First-principles data

Y2STeH2 [#164], using the La2STeH2 cell parameters / DFT (PBEsol) / average distance from each atom to its closest neighbor: 2.607 Å / average distance from the Y site to its 3 nearest neighbors: 2.368 Å
Sc2Se2Te [#71], under biaxial strain of +1% in the (001) plane, other dimensions fixed / HSE06 hybrid DFT / average distance from each atom to its closest neighbor: 2.739 Å / minimum first-shell distance around Te: 2.918 Å / first-shell Te bond distance (max.): 2.918 Å
PbMg2SeTe2 [#8], using the PbCd2SeTe2 cell parameters / r2SCAN meta-GGA / average distance from each atom to its closest neighbor: 2.757 Å / average distance from the Mg site to its 4 nearest neighbors: 2.760 Å
orthorhombic antiperovskite Sr3SiO, applied [100]–[010] shear of +2.25% / r2SCAN meta-GGA / average distance from each atom to its closest neighbor: 2.683 Å / minimum first-shell distance around Si: 3.185 Å / first-shell Si bond distance (max.): 3.587 Å
Nb3Mn5Co3Zn [#156], +1.5% axial strain along [0001] at fixed cross-section / DFT (PBEsol) / average distance from each atom to its closest neighbor: 2.450 Å / minimum first-shell distance around Zn: 2.743 Å / first-shell Zn bond distance (max.): 2.868 Å
Co2NiGa3 [#123], under biaxial strain of -1.5% in the (001) plane, other dimensions fixed / r2SCAN meta-GGA / average distance from each atom to its closest neighbor: 2.448 Å / minimum first-shell distance around Ga: 2.439 Å / first-shell Ga bond distance (max.): 3.100 Å
Co3CuSe4S4 [#12], applied [010]–[100] shear of +1.5% / r2SCAN meta-GGA / average distance from each atom to its closest neighbor: 2.277 Å / minimum first-shell distance around Cu: 2.260 Å / first-shell Cu bond distance (max.): 2.261 Å
Cr2C [#140], using the Cr2B cell parameters / DFT (PBEsol) / average distance from each atom to its closest neighbor: 2.147 Å / average distance from the C site to its 10 nearest neighbors: 2.153 Å
HgSnBi2 [#123] / r2SCAN meta-GGA (remark: doubtful) / average distance from each atom to its closest neighbor: 3.308 Å
Fe7Co3PdNi3 [#99], applied [001]–[100] shear of +3.6% / DFT (PBEsol) / average distance from each atom to its closest neighbor: 2.430 Å / minimum first-shell distance around Pd: 2.582 Å / first-shell Pd bond distance (max.): 2.690 Å
YVO4 [I41/amd], +2% biaxial strain in the (100) plane, other dimensions held / HSE06 hybrid DFT / average distance from each atom to its closest neighbor: 1.809 Å / minimum first-shell distance around V: 1.706 Å / first-shell V bond distance (max.): 1.711 Å
6H-ZnS [P63mc], +2% biaxial strain in the (10-10) plane, other dimensions held / HSE06 hybrid DFT / average distance from each atom to its closest neighbor: 2.370 Å / minimum first-shell distance around S: 2.369 Å / first-shell S bond distance (max.): 2.390 Å